According to PBEsol + Landauer transport, H at the Σ11 (113)[1-10] symmetric tilt grain boundary in bcc Mo (interstitial, 3.04 solute atoms per nm²) (remark: the same calculation in r2SCAN missed its lab check on pure metals' clean boundaries; may not be converged) has a change in specific resistance relative to the clean grain boundary of 0.011 fΩ m², a specific resistance of 0.828 fΩ m², an average probability of electron reflection of 51.0 % and a G/A (Landauer) of 0.6163 ×10¹⁵ S/m².